First-principles data

Task: estimate the r²SCAN result for substitutional Sn on the Al site in Al1 O6 Sc2 Y1 (#146) (site fraction 1/4).
Answer: unit-cell parameter a 5.373 Å, lattice parameter c 14.19 Å, average distance from the dopant site to its 6 nearest neighbors 2.208 Å and relative variation of the volume per atom 2.836 %